Calculated properties

With r2SCAN meta-GGA, we obtain for Ge4Hf3NbPt4 [Pm, No. 6] a formation energy of -0.88 eV per atom. With vdW-DF2, we obtain for neutral scandium on the rhodium site (Sc_Rh) in NbRhRuSc [F-43m, No. 216] (32-atom host supercell, chemical potentials taken from the elemental phases) (remark: doubtful: it includes the strain energy of another functional's geometry) a formation energy of 2.10 eV. With HSE06+D3, we obtain for an isolated sheet of PtSSe [C2/m, No. 12] (layer count 1) an electron affinity of 4.24 eV. With r2SCAN meta-GGA, we obtain for a neutral Mn-on-W antisite in MnWO4 [P-1] (36-atom cell) a mean outward shift of the defect site's first shell of neighbours of 0.097 Å and a largest shift of a host atom of 0.232 Å. With HSE06 hybrid DFT, we obtain for the (0001) surface of NiGeO3 [R-3] (13.6 Å film) a surface energy of 0.83 J/m². With HSE06 hybrid DFT, we obtain for the (110) surface plane of OSZn2 [I-42d, No. 122] (7.0 Å thick film) a mean distance to the nearest neighbour of 2.006 Å, a distance between the film's outermost nuclei of 5.839 Å and a shortest distance between two atoms of 1.862 Å. With DFT (PBEsol), we obtain for ordered MgHf0.5Zr1.5N3 [C2/m, No. 12] a volume of 11.3 Å³ per atom. With r2SCAN+rVV10, we obtain for the (11-20) surface plane of AuCoO2 [R-3m, No. 166] (12.9 Å thick film) a largest spin moment on one atom of 2.627 μB.